According to r2SCAN + spin-orbit coupling, MgSe in Pmmn has a spin-orbit-induced spin splitting in the valence band of 0.00 meV, a valence-band spin-splitting coefficient α of 0.00 eV Å, an energy separation of the spin-split conduction bands of 0.00 meV and a conduction band spin splitting parameter α_c of 0.00 eV Å.
At the r2SCAN + spin-orbit coupling level, Na3TaF8 in C2/c shows a spin-orbit-induced spin splitting in the valence band of 0.00 meV, a valence-band spin-splitting coefficient α of 0.00 eV Å, an energy separation of the spin-split conduction bands of 0.00 meV and a conduction band spin splitting parameter α_c of 0.00 eV Å.
According to r2SCAN + spin-orbit coupling, Ba2YInO5 in Cmc21 has a spin-orbit-induced spin splitting in the valence band of 0.00 meV and an energy separation of the spin-split conduction bands of 0.00 meV.
According to r2SCAN + spin-orbit coupling, cubic Sn₁₂CaNa₁₀ in I4̄3m, no. 217 has a spin-orbit-induced spin splitting in the valence band of 5 meV, a valence-band spin-splitting coefficient α of 0.17 eV Å and an energy separation of the spin-split conduction bands of 0.00 meV.
According to r2SCAN + spin-orbit coupling, tetragonal In₅BrCl₄ in I4/m, no. 87 has a spin-orbit-induced spin splitting in the valence band of 0.00 meV, a valence-band spin-splitting coefficient α of 0.00 eV Å, an energy separation of the spin-split conduction bands of 0.00 meV and a conduction band spin splitting parameter α_c of 0.00 eV Å.
According to r2SCAN + spin-orbit coupling, trigonal Li₂SeBr₆ in P3̄1m, no. 162 has a spin-orbit-induced spin splitting in the valence band of 0.00 meV, a valence-band spin-splitting coefficient α of 0.00 eV Å, an energy separation of the spin-split conduction bands of 0.00 meV and a conduction band spin splitting parameter α_c of 0.00 eV Å.
At the r2SCAN + spin-orbit coupling level, monoclinic C₅H₇Br₃N₂ in P2₁/c, no. 14 shows a spin-orbit-induced spin splitting in the valence band of 0.00 meV, a valence-band spin-splitting coefficient α of 0.00 eV Å, an energy separation of the spin-split conduction bands of 0.00 meV and a conduction band spin splitting parameter α_c of 0.00 eV Å.
According to r2SCAN + spin-orbit coupling, monoclinic C₁₈H₁₂N₆O₄Zn in C2, no. 5 has a spin-orbit-induced spin splitting in the valence band of 0.00 meV and an energy separation of the spin-split conduction bands of 0.00 meV.
According to r2SCAN + spin-orbit coupling, monoclinic C₅H₁₂N₂O₃ in P2/c, no. 13 has a spin-orbit-induced spin splitting in the valence band of 0.00 meV, a valence-band spin-splitting coefficient α of 0.00 eV Å, an energy separation of the spin-split conduction bands of 0.00 meV and a conduction band spin splitting parameter α_c of 0.00 eV Å.